crystal & space group & system & method & result \\
\hline
ordered Ge$_{0.75}$Si$_{0.25}$ & P3m1, #156 & - & r²SCAN+rVV10 & density 4.68 g/cm³; cohesive energy 4.22 eV/atom \\
α-BLiO$_{2}$ & - & - & r²SCAN, of the electrons alone, at long wavelengths & refractive index 1.582; birefringence 0.125 \\
FGa & P4/nmm, #129 & - & r²SCAN+D4 & density 4.78 g/cm³; states at Fermi level 0.036 per eV per atom \\
CaBiI & I4/mmm & - & r²SCAN+rVV10 & density 6.44 g/cm³; energy above competing phases 36 meV/atom; cohesive energy 3.27 eV/atom; states at Fermi level 0.16 per eV per atom \\
Sr5Cd2Se7 & C2/m & temperature: 300 & Boltzmann equation in PET-MAD, on a structure that the potential relaxed and DFT didn't & share of the lattice thermal conductivity that is tunnelling between modes at 300 K by the Boltzmann equation in a learned potential 34 %; free path beyond which half of the heat is carried at 300 K by the Boltzmann equation in a learned potential 4.3 nm \\
BPd & Cmcm, #63 & - & r²SCAN & net moment 0.00 μB per atom \\
B$_{6}$Rh$_{4}$Ru$_{2}$Zr$_{3}$ & P1, #1 & - & r²SCAN & energy of formation -0.70 eV per atom \\
MgAl2Se2S2 & R-3m & - & r²SCAN+rVV10 & static permittivity 7.9 \\